[DFT (r2SCAN)] AlP in Pbam: 58.4 nm reflectivity calculated with time-dependent DFT = 4.8 %, 30.4 nm reflectivity calculated with time-dependent DFT = 0.15 %, absorption length at 58.4 nm (TDDFT) = 59.6 nm, absorption length at 30.4 nm (TDDFT) = 318.2 nm
[DFT (r2SCAN)] MoReOs6 in P-6m2: 58.4 nm reflectivity calculated with time-dependent DFT = 45.7 %, 30.4 nm reflectivity calculated with time-dependent DFT = 1.25 %, absorption length at 58.4 nm (TDDFT) = 3.6 nm, absorption length at 30.4 nm (TDDFT) = 16.6 nm
[DFT (r2SCAN)] MoOs3B4 in P-6m2: 58.4 nm reflectivity calculated with time-dependent DFT = 43.6 %, 30.4 nm reflectivity calculated with time-dependent DFT = 1.16 %, absorption length at 58.4 nm (TDDFT) = 4.6 nm, absorption length at 30.4 nm (TDDFT) = 18.4 nm
[DFT (r2SCAN)] orthorhombic FeS2: 58.4 nm reflectivity calculated with time-dependent DFT = 34.1 %, 30.4 nm reflectivity calculated with time-dependent DFT = 0.67 %, absorption length at 58.4 nm (TDDFT) = 7.0 nm, absorption length at 30.4 nm (TDDFT) = 52.4 nm
[DFT (r2SCAN)] Tc8BC in P-6m2: 58.4 nm reflectivity calculated with time-dependent DFT = 38.3 %, 30.4 nm reflectivity calculated with time-dependent DFT = 0.61 %, absorption length at 58.4 nm (TDDFT) = 4.4 nm, absorption length at 30.4 nm (TDDFT) = 15.5 nm
[DFT (r2SCAN)] LiNbIr8 in Cm: 58.4 nm reflectivity calculated with time-dependent DFT = 30.1 %, 30.4 nm reflectivity calculated with time-dependent DFT = 2.95 %, absorption length at 58.4 nm (TDDFT) = 4.1 nm, absorption length at 30.4 nm (TDDFT) = 11.1 nm
[DFT (r2SCAN)] Li2AcAlS4 in I-42m: 58.4 nm reflectivity calculated with time-dependent DFT = 8 %, 30.4 nm reflectivity calculated with time-dependent DFT = 0.26 %, absorption length at 58.4 nm (TDDFT) = 13.4 nm, absorption length at 30.4 nm (TDDFT) = 184.9 nm
[DFT (LDA)] LiAlSiS4 in I-4: 58.4 nm reflectivity calculated with time-dependent DFT = 7.9 %, 30.4 nm reflectivity calculated with time-dependent DFT = 0.19 %, absorption length at 58.4 nm (TDDFT) = 23.0 nm, absorption length at 30.4 nm (TDDFT) = 389.9 nm
[DFT (LDA)] WIrB4 in P-6m2: 58.4 nm reflectivity calculated with time-dependent DFT = 38.4 %, 30.4 nm reflectivity calculated with time-dependent DFT = 0.96 %, absorption length at 58.4 nm (TDDFT) = 6.0 nm, absorption length at 30.4 nm (TDDFT) = 20.6 nm
[DFT (r2SCAN)] MgAl3Si6 in Pmma: 58.4 nm reflectivity calculated with time-dependent DFT = 3.9 %, 30.4 nm reflectivity calculated with time-dependent DFT = 0.13 %, absorption length at 58.4 nm (TDDFT) = 128.5 nm, absorption length at 30.4 nm (TDDFT) = 318.9 nm
[DFT (r2SCAN)] V3P5 in Cm: 58.4 nm reflectivity calculated with time-dependent DFT = 40.4 %, 30.4 nm reflectivity calculated with time-dependent DFT = 0.13 %, absorption length at 58.4 nm (TDDFT) = 11.9 nm, absorption length at 30.4 nm (TDDFT) = 49.9 nm
[DFT (LDA)] Re6OsIr in P-6m2: 58.4 nm reflectivity calculated with time-dependent DFT = 45.9 %, 30.4 nm reflectivity calculated with time-dependent DFT = 0.32 %, absorption length at 58.4 nm (TDDFT) = 3.9 nm, absorption length at 30.4 nm (TDDFT) = 27.6 nm
[DFT (r2SCAN)] RuOs3B4 in P-6m2: 58.4 nm reflectivity calculated with time-dependent DFT = 39.1 %, 30.4 nm reflectivity calculated with time-dependent DFT = 1.79 %, absorption length at 58.4 nm (TDDFT) = 4.4 nm, absorption length at 30.4 nm (TDDFT) = 19.9 nm
[DFT (r2SCAN)] AlS in Pnnm: 58.4 nm reflectivity calculated with time-dependent DFT = 5 %, 30.4 nm reflectivity calculated with time-dependent DFT = 0.16 %, absorption length at 58.4 nm (TDDFT) = 28.7 nm, absorption length at 30.4 nm (TDDFT) = 474.5 nm
[DFT (r2SCAN)] CsAlSi16 in Fd-3m: 58.4 nm reflectivity calculated with time-dependent DFT = 5.8 %, 30.4 nm reflectivity calculated with time-dependent DFT = 0.18 %, absorption length at 58.4 nm (TDDFT) = 39.2 nm, absorption length at 30.4 nm (TDDFT) = 255.9 nm
[DFT (r2SCAN)] LiMnIr6 in Pmmm: 58.4 nm reflectivity calculated with time-dependent DFT = 26.1 %, 30.4 nm reflectivity calculated with time-dependent DFT = 1.93 %, absorption length at 58.4 nm (TDDFT) = 4.2 nm, absorption length at 30.4 nm (TDDFT) = 14.3 nm
[DFT (r2SCAN)] Os2IrB6 in Pmmn: 58.4 nm reflectivity calculated with time-dependent DFT = 35.5 %, 30.4 nm reflectivity calculated with time-dependent DFT = 1.63 %, absorption length at 58.4 nm (TDDFT) = 5.3 nm, absorption length at 30.4 nm (TDDFT) = 22.7 nm